Computed values

Compound; Space group; Case; Theory; Energy barrier for three-dimensional migration [eV]
Ge; Fd-3m; Na migration by the interstitial mechanism, diamond-cubic, charge +1; r2SCAN; 0.97